Crystal & Space group & Case & Method & Result \\
\hline
Zr3TiO8 & P-43m & +2.4% biaxial strain in the (001) plane, other dimensions held & rigid-ion Morse (force field) & energy relative to the unstrained cell 23.12 meV/atom; mean in-plane stress, positive in tension 13.02 GPa \\
WNbSe$_2$Te$_2$ & P3m1, #156 & under biaxial strain of +1% in the (0001) plane, other dimensions fixed & r2SCAN+rVV10 & energy relative to the unstrained cell 2.460 meV/atom; mean in-plane stress, positive in tension 1.721 GPa \\
strontium palladium iron arsenide (SrPdFeAs$_2$) & F222, #22 & uniaxial strain ε = +2.4% along [001] & PET-OMat-S (machine-learned potential) & energy relative to the unstrained cell 0.514 meV/atom; uniaxial stress, positive in tension 0.335 GPa \\
molybdenum chromium carbide (Mo$_2$Cr$_3$C$_2$) & C2/m, #12 & ε = +2.4% along [100], all other strain components zero & DFT-r2SCAN & energy relative to the unstrained cell 8.189 meV/atom; uniaxial stress, positive in tension 10.34 GPa \\